orthorhombic Ti₃Ga₂Sn (Cmmm, no. 65) | DFT-r2SCAN | average partial charge on titanium by Bader partitioning 0.91 e | average partial charge on gallium by Bader partitioning -0.85 e | average partial charge on tin by Bader partitioning -1.02 e
tetragonal Y₃Cu₂Ga (P4/mmm, no. 123) | DFT-r2SCAN | ΔE_f -0.4 eV/atom
tetragonal NiRh₃Pt₁₂ (P4/mmm, no. 123) | DFT-r2SCAN | ΔE_f 0.0 eV/atom
orthorhombic Pd₂Tl (Pnma, no. 62) | DFT-r2SCAN | Pd 4d PDOS at E_F (states/eV/Pd atom) 0.31 | Tl 6s PDOS at E_F (states/eV/Tl atom) 0.10 | Tl 6p PDOS at E_F (states/eV/Tl atom) 0.38
rhombohedral RaAm(CO₃)₂F (R3̄m, no. 166) | DFT-r2SCAN | Am local moment 5.46 Bohr magnetons
triclinic C₁₄H₁₄O₂ (P1̄, no. 2) | r2SCAN+rVV10 | calculated direct gap E_g^dir 3.97 eV
orthorhombic FeZn (Pmma, no. 51) | DFT-r2SCAN | Drude plasma energy ħΩ_p 3.80 eV | square root of the mean-square Fermi velocity 4.19 ×10⁵ m/s | figure of merit ρ_0λ 15.3 ×10⁻¹⁶ Ω m² | smallest principal plasma frequency 3.24 eV | largest principal plasma frequency 4.65 eV | ρ_0λ along the best axis 10.9 ×10⁻¹⁶ Ω m²
triclinic Li₃AlMo₂O₆(AsO₄)₂ (P1̄, no. 2) | DFT-r2SCAN | 4p orbital population per As atom (occupied states) 1.2 | band center ε_4p − E_VBM of occupied As states -4.53 eV | 2p orbital population per O atom (occupied states) 4.9 | band center ε_2p − E_VBM of occupied O states -2.26 eV
monoclinic BaCoF₄ (Cc, no. 9) | r2SCAN+U | unsigned quadrupole coupling constant (QCC) of Co 98.1 MHz | highest ν_NQR(Co) 21.0 MHz
triclinic Na₄MnNp₃N₈ (P1̄, no. 2) | DFT-r2SCAN | conduction-band effective mass 0.97 m_0
monoclinic CuI₂Cl (P2₁/m, no. 11) | r2SCAN+rVV10 | atomic volume 29 Å^3/atom
V6MoIr (Amm2) | DFT-r2SCAN | ΔE_f -0.3 eV/atom
orthorhombic Co₄Ir₅ (Immm, no. 71) | DFT-r2SCAN | d_NN(Co–Ir) 2.57 Å | Ir–Ir nearest-neighbor distance 2.60 Å
rhombohedral CaPb₃Br₈ (R3̄m, no. 166) | r2SCAN+rVV10 | average partial charge on calcium by Bader partitioning 1.58 e | average partial charge on lead by Bader partitioning 1.18 e | average partial charge on bromine by Bader partitioning -0.64 e
tetragonal ordered Ag₃In₀.₂₅Al₀.₇₅ (P4/mmm, no. 123) | DFT-r2SCAN | ρλ along the worst axis 10.4 ×10⁻¹⁶ Ω m²
cubic Fe₁₁Si₅ (Pm3̄m, no. 221) | DFT-r2SCAN | mass density 7.39 g/cm³
monoclinic PtH₂I₆ (C2/c, no. 15) | r2SCAN+rVV10 | distance to the convex hull 27 meV/atom | cohesive energy per atom 2.23 eV/atom | mass density 5.28 g/cm³ | formation energy per atom including spin-orbit coupling -0.051 eV/atom
monoclinic C₂₂H₁₇As (P2₁, no. 4) | DFT-HSE06 | calculated E_gap 2.6 eV
monoclinic C₁₄H₁₁N₃S (C2, no. 5) | r2SCAN+rVV10 | average partial charge on carbon by Bader partitioning 0.12 e | average partial charge on hydrogen by Bader partitioning 0.11 e | average partial charge on nitrogen by Bader partitioning -1.00 e | average partial charge on sulfur by Bader partitioning 0.11 e
monoclinic Li₄PdSnO₆ (C2, no. 5) | DFT-HSE06 | calculated direct gap E_g^dir 3.80 eV | calculated E_g^SOC 3.63 eV | calculated minimum vertical band gap in the presence of SOC 3.80 eV
tetragonal Y₂PtSi₂ (P4/mbm, no. 127) | DFT-r2SCAN | 4d orbital population per Y atom (occupied states) 2.3 | normalized first moment of the occupied Y 4d projected density of states about E_F -2.35 eV | 5d orbital population per Pt atom (occupied states) 8.9 | normalized first moment of the occupied Pt 5d projected density of states about E_F -4.08 eV | 3p orbital population per Si atom (occupied states) 2.9 | normalized first moment of the occupied Si 3p projected density of states about E_F -3.43 eV
Ce4MnBr5 (C2/m) | r2SCAN+rVV10 | average volume of cerium atoms by Bader partitioning 24.4 Å³ | average volume of manganese atoms by Bader partitioning 28.5 Å³ | average volume of bromine atoms by Bader partitioning 39.0 Å³
Pb2CuNpO8 (C2/m) | DFT-HSE06 | calculated direct gap E_g^dir 2.17 eV
orthorhombic Ni₃Pt (Cmmm, no. 65) | DFT-r2SCAN | Ni–Ni nearest-neighbor distance 2.43 Å | d_NN(Ni–Pt) 2.54 Å